DFT results

| Crystal | Space group | Functional | Result |
|---|---|---|---|
| bismuth silicon oxide (Bi12SiO20) | I23, #197 | r2SCAN | average atomic basin volume of bismuth from Bader analysis 19.7 Å³; average atomic basin volume of silicon from Bader analysis 2.9 Å³; average atomic basin volume of oxygen from Bader analysis 14.2 Å³ |
| intermetallic AgAu4Zn10 | R-3m, #166 | r2SCAN | average atomic basin volume of silver from Bader analysis 21.1 Å³; average atomic basin volume of gold from Bader analysis 24.4 Å³; average atomic basin volume of zinc from Bader analysis 15.1 Å³ |
| BiSb3Te6 | P21/m | r²SCAN+rVV10 | average atomic basin volume of bismuth from Bader analysis 28.8 Å³; average atomic basin volume of antimony from Bader analysis 26.7 Å³; average atomic basin volume of tellurium from Bader analysis 39.7 Å³ |
| CuNiSnS4 (copper nickel tin sulfide) | Imma, #74 | r2SCAN | average atomic basin volume of copper from Bader analysis 14.1 Å³; average atomic basin volume of nickel from Bader analysis 10.1 Å³; average atomic basin volume of tin from Bader analysis 14.2 Å³; average atomic basin volume of sulfur from Bader analysis 22.4 Å³ |
| intermetallic Hf2TaFe | P4/mmm, #123 | r2SCAN | average atomic basin volume of hafnium from Bader analysis 15.2 Å³; average atomic basin volume of tantalum from Bader analysis 23.4 Å³; average atomic basin volume of iron from Bader analysis 17.5 Å³ |
| intermetallic AgZn7Ga4 | P-3m1, #164 | r2SCAN | average atomic basin volume of silver from Bader analysis 17.7 Å³; average atomic basin volume of zinc from Bader analysis 14.8 Å³; average atomic basin volume of gallium from Bader analysis 16.7 Å³ |
| La2Pt6ZnP (lanthanum platinum zinc phosphide) | Pmmn, #59 | r2SCAN | average atomic basin volume of lanthanum from Bader analysis 20.7 Å³; average atomic basin volume of platinum from Bader analysis 21.6 Å³; average atomic basin volume of zinc from Bader analysis 13.0 Å³; average atomic basin volume of phosphorus from Bader analysis 13.2 Å³ |
| intermetallic Sr3Sc2In9 | Immm, #71 | r2SCAN | average atomic basin volume of strontium from Bader analysis 21.3 Å³; average atomic basin volume of scandium from Bader analysis 14.7 Å³; average atomic basin volume of indium from Bader analysis 32.6 Å³ |
| Ag2Mn3S6 (silver manganese sulfide) | C2/m, #12 | r2SCAN | average atomic basin volume of silver from Bader analysis 18.7 Å³; average atomic basin volume of manganese from Bader analysis 9.9 Å³; average atomic basin volume of sulfur from Bader analysis 23.2 Å³ |
| PdPt2Au9 | P4/mmm | r2SCAN | average atomic basin volume of palladium from Bader analysis 15.3 Å³; average atomic basin volume of platinum from Bader analysis 17.3 Å³; average atomic basin volume of gold from Bader analysis 17.0 Å³ |
| Y2Fe2B2C | C2/m, #12 | r2SCAN | average atomic basin volume of yttrium from Bader analysis 14.4 Å³; average atomic basin volume of iron from Bader analysis 12.0 Å³; average atomic basin volume of boron from Bader analysis 14.2 Å³; average atomic basin volume of carbon from Bader analysis 12.3 Å³ |
| Li2PuSe3 (lithium plutonium selenide) | C2/m, #12 | r2SCAN | average atomic basin volume of lithium from Bader analysis 4.1 Å³; average atomic basin volume of plutonium from Bader analysis 19.6 Å³; average atomic basin volume of selenium from Bader analysis 36.2 Å³ |
| intermetallic Rh6In5Al | Cmmm, #65 | r2SCAN | average atomic basin volume of rhodium from Bader analysis 18.5 Å³; average atomic basin volume of indium from Bader analysis 14.7 Å³; average atomic basin volume of aluminum from Bader analysis 6.8 Å³ |
| intermetallic Pd2CuZn | P4/mmm, #123 | r2SCAN | average atomic basin volume of palladium from Bader analysis 16.1 Å³; average atomic basin volume of copper from Bader analysis 11.1 Å³; average atomic basin volume of zinc from Bader analysis 10.8 Å³ |
| La2Tc2Cl | P63/mmc | r²SCAN+rVV10 | average atomic basin volume of lanthanum from Bader analysis 24.2 Å³; average atomic basin volume of technetium from Bader analysis 23.5 Å³; average atomic basin volume of chlorine from Bader analysis 30.7 Å³ |
| TlCuSbSe3 | P21/m | r²SCAN+rVV10 | average atomic basin volume of thallium from Bader analysis 29.0 Å³; average atomic basin volume of copper from Bader analysis 13.0 Å³; average atomic basin volume of antimony from Bader analysis 20.4 Å³; average atomic basin volume of selenium from Bader analysis 30.0 Å³ |